Simulation summary

compound  case  theory  remark  result
gas-phase reaction HfCl4 + Si(OH)3(Si(OH)3) → Hf(Si(OH)3)Cl3 + SiCl(OH)3  second reactant: a molecular model of an oxygen vacancy, which is an Si-Si bond; surface modeled: silica  PBE0-D3(BJ)//ωB97X-D3(BJ)  not checked against measurements; the saddle lies below the separated products; another of the model's groups binds in the highest saddle, which may lie too low; a lower saddle may exist  enthalpy of the singlet transition state relative to the separated reactants at 298 K 55.7 kJ/mol
reaction RuOF4(g) + SiHCl3(g) → RuO(SiCl3)F3(g) + HF(g)  -  PW6B95-D3(BJ)//ωB97X-D3(BJ)  not checked against measurements  enthalpy of the singlet transition state relative to the separated reactants at 298 K 132.9 kJ/mol
gas-phase reaction between SiCl(CH3)3 and SiF2 yielding the insertion product CH3SiCl(CH3)SiF2CH3  -  PW6B95-D3(BJ)//ωB97X-D3(BJ)  the same calculation in ωB97M-V missed its lab check on activation energies  enthalpy of the singlet transition state relative to the separated reactants at 298 K 134.2 kJ/mol
gas-phase ligand exchange WOCl4 + HN(CH3)2 → WO(N(CH3)2)Cl3 + HCl  -  PW6B95-D3(BJ)//ωB97X-D3(BJ)  the same calculation in ωB97M-V missed its lab check on activation energies  enthalpy of the singlet transition state relative to the separated reactants at 298 K 26.2 kJ/mol
the gas-phase protolysis RhF6 + CH3OH → Rh(CH3O)F5 + HF  -  r2SCAN-D4//ωB97X-D3(BJ)  the same calculation in ωB97M-V missed its lab check on activation energies; spin-contaminated; part of the path wasn't followed, so the barrier may be higher  H(TS) − H(separated reactants) at 298 K on the doublet (S = 1/2) surface 101.5 kJ/mol
gas-phase protolysis SiH(N(CH3)2)3 + HCl → SiCl(N(CH3)2)3 + H2  -  PW6B95-D3(BJ)//ωB97X-D3(BJ)  the same calculation in ωB97M-V missed its lab check on activation energies  enthalpy of the singlet transition state relative to the separated reactants at 298 K 100.3 kJ/mol
gas-phase formation of Si(CH3)(NH2)3 and CH4 from Si(CH3)2(NH2)2 and NH3 by protonolysis  -  PW6B95-D3(BJ)//ωB97X-D3(BJ)  the same calculation in ωB97M-V missed its lab check on activation energies  enthalpy of the singlet transition state relative to the separated reactants at 298 K 172.0 kJ/mol
the gas-phase protolysis WO(OH)2Cl2 + H2O → WO(OH)3Cl + HCl  -  r2SCAN-D4//ωB97X-D3(BJ)  the same calculation in ωB97M-V missed its lab check on activation energies; the saddle lies below the separated products  enthalpy of the singlet transition state relative to the separated reactants at 298 K -10.2 kJ/mol